r2SCAN+rVV10 run on isolated slab with 8 metal-atom layers built from bulk P42/nmc Hf₀.₅Zr₀.₅O₂ in the (100) orientation, indexed on a 3.6 × 3.6 × 5.2 Å cell, Hf and Zr in alternate planes, with 1 H2O taken up on each face per 37 Å² cell (remark: not checked against measurements; it may have no barrier to the lower form; only metastable) finished: cation layer 1 effective coordination number (layers numbered from the surface, mean of top and bottom) = 5.9, cation layer 2 effective coordination number (layers numbered from the surface, mean of top and bottom) = 7.0, cation layer 3 effective coordination number (layers numbered from the surface, mean of top and bottom) = 6.5, cation layer 4 effective coordination number (layers numbered from the surface, mean of top and bottom) = 6.7